Simulation summary

DFT (r2SCAN) predicts that tetragonal Nd10Au3As8O10(101) surface (space group I4/m) (terminated by Nd over As) has a work function φ of 3.7 eV. DFT (r2SCAN) gives the (001) surface of MnSnSb2O8 (space group Cmmm) (ending in half a plane of MnO2 over SbO2) a work function φ of 5.4 eV. DFT (r2SCAN) gives cubic CsNa2Si17(100) surface (space group Fd-3m) (terminated by 2 Si over 4 Si) a work function φ of 3.8 eV. DFT (r2SCAN) gives the (0001) surface of MnPdSi (space group P-62m) (ending in Mn3Si over Pd3Si2) a work function φ of 4.0 eV. DFT (r2SCAN) predicts that the (0001) surface of ScCo6Ge6 (space group P-62m) (ending in half a plane of Ge over Ge) has a work function φ of 5.0 eV. DFT (r2SCAN) predicts that orthorhombic Fe7Co(013) surface (space group Immm) (terminated by a half-occupied layer of Fe over Fe, Fe, Fe and Co) has a work function φ of 3.8 eV. DFT (r2SCAN) predicts that the (110) surface of Ca5Mg4Rh4 (space group I4/m) (ending in half a plane of Ca over Ca and Rh) has a work function φ of 2.6 eV. DFT (r2SCAN) gives trigonal VCr3Al2C2(10-11) surface (space group P3m1) (terminated by V over C) a work function φ of 4.1 eV. DFT (r2SCAN) predicts that the (100) surface of HfIr3 (space group Pm-3m) (ending in HfIr over 2 Ir) has a work function φ of 4.8 eV. DFT (r2SCAN) predicts that cubic NiAsSe(210) surface (space group P213) (terminated by a half-occupied layer of Ni over AsSe) has a work function φ of 5.0 eV. DFT (r2SCAN) gives cubic SrCu3Ru4O12(100) surface (space group Im-3) (terminated by 2 O over 2 O and 4 Ru) a work function φ of 4.9 eV. DFT (r2SCAN) predicts that tetragonal RuRh4Al5(001) surface (space group P4/mmm) (terminated by a half-occupied layer of Al over Rh, Al and Rh) has a work function φ of 4.3 eV. DFT (r2SCAN) gives orthorhombic Ho3CrB7(001) surface (space group Cmcm) (terminated by Ho over B) a work function φ of 2.8 eV. DFT (r2SCAN) predicts that rhombohedral Ca3Cu2Al7(0001) surface (space group R-3m) (terminated by Al over Ca) has a work function φ of 3.7 eV. DFT (r2SCAN) gives hexagonal Zr5FeSb3(10-11) surface (space group P63/mcm) (terminated by ZrFe over Zr) a work function φ of 3.6 eV. DFT (r2SCAN) predicts that the (01-12) surface of Ba4Ir2O9 (space group P-3m1) (ending in half a plane of O over Ir, 2 O and BaO) has a work function φ of 3.4 eV. DFT (r2SCAN) gives hexagonal TiNb4S8(0001) surface (space group P63/mmc) (terminated by Ti over 4 S) a work function φ of 2.2 eV. DFT (r2SCAN) gives orthorhombic Sc3Mg4Al(013) surface (space group Immm) (terminated by Sc over Sc and Mg) a work function φ of 3.4 eV. r²SCAN+rVV10 gives the (100) surface of SmTe2 (space group P4/nmm) (ending in half a plane of SmTe2 over SmTe2) a work function φ of 4.3 eV. DFT (r2SCAN) predicts that tetragonal Sc2TiRh5B2(110) surface (space group P4/mbm) (terminated by B over 2 Rh (out of ScRh2) and 2 Ti) has a work function φ of 4.7 eV. DFT (r2SCAN) gives orthorhombic NbRh(100) surface (space group Pmma) (terminated by NbRh over NbRh) a work function φ of 4.2 eV. DFT (r2SCAN) predicts that rhombohedral La3Pd4(11-20) surface (space group R-3) (terminated by 2 Pd over La) has a work function φ of 3.7 eV. DFT (r2SCAN) gives orthorhombic Ga2VO4(001) surface (space group Imma) (terminated by Ga over Ga2O4) a work function φ of 3.6 eV. DFT (r2SCAN) gives tetragonal Sc3Hf2Si4(001) surface (space group P41212) (terminated by a half-occupied layer of Sc over Sc and Si) a work function φ of 3.6 eV. DFT (r2SCAN) predicts that orthorhombic VPd2(110) surface (space group Immm) (terminated by VPd2 over VPd2) has a work function φ of 4.6 eV. DFT (r2SCAN) predicts that tetragonal Sr2Mn3Sb2O2(001) surface (space group I4/mmm) (terminated by a half-occupied layer of Sr over MnO2) has a work function φ of 2.7 eV. DFT (r2SCAN) predicts that the (10-11) surface of Y6VO12 (space group R-3) (ending in O over V) has a work function φ of 7.6 eV. DFT (r2SCAN) predicts that hexagonal EuZnGe(10-10) surface (space group P63/mmc) (terminated by 2 Eu over ZnGe) has a work function φ of 2.4 eV. DFT (r2SCAN) predicts that tetragonal NbPt2Zn(001) surface (space group P4/mmm) (terminated by Zn over Pt) has a work function φ of 3.6 eV. DFT (r2SCAN) predicts that the (0001) surface of SrIr2P2 (space group P3221) (ending in half a plane of Ir over P) has a work function φ of 3.9 eV. DFT (r2SCAN) predicts that orthorhombic Y4Ni3Cu(001) surface (space group Pmm2) (terminated by Y over Ni) has a work function φ of 2.8 eV. DFT (r2SCAN) gives monoclinic Sr13Si14O(001) surface (space group C2/m) (terminated by SrO over Si) a work function φ of 2.4 eV.